compound; symmetry; system; functional; remark; result
GeTiO4; P312; at the lattice parameters of GeSiO4; LAK; -; hole effective mass (harmonic mean over directions) 2.514 m0
cadmium zinc bromide Cd2ZnBr6; P-3m1; -; LDA; doubtful; hole effective mass (harmonic mean over directions) 0.962 m0
Cd3Mg2S4Se; Imm2; -; rev-vdW-DF2; -; hole effective mass (harmonic mean over directions) 0.463 m0
Sr2HfTiO6; I4/m; +2% uniaxial strain along [110], other dimensions held; GGA-PBE; doubtful; hole effective mass (harmonic mean over directions) 1.883 m0
Mg3Zn5O8; Cm; -2.25% biaxial strain in the (100) plane; LDA; -; hole effective mass (harmonic mean over directions) 0.695 m0
magnesium cadmium zinc sulfide MgCd2ZnS4; P3m1; -; GGA-PBEsol; -; "hole effective mass (harmonic mean over directions) 0.448 m0; GH 19.35 GPa; modulus of elasticity (Hill average) 52.70 GPa; elastic constant C11 88.90 GPa; elastic constant C12 51.26 GPa"
lead zirconium hafnium oxide Pb2ZrHfO6; Pmm2; -1.6% uniaxial deformation along [001]; GGA-PBE; doubtful; hole effective mass (harmonic mean over directions) 0.611 m0
Mg2GeSnO6; Cc; -; GGA-PBE; -; hole effective mass (harmonic mean over directions) 5.039 m0
strontium lead selenide SrPbSe2; R-3m; -; GGA-PBE; -; hole effective mass (harmonic mean over directions) 0.359 m0
GeSi2O6; C222; -; GGA-PBE; doubtful; hole effective mass (harmonic mean over directions) 3.064 m0
ordered Sn0.4Si0.6C; R3m; -; GGA-PBE; -; hole effective mass (harmonic mean over directions) 0.567 m0
ordered Sc0.5Ga0.5N; R-3m; at the lattice parameters of ScAlN2; mBJ; -; hole effective mass (harmonic mean over directions) 0.711 m0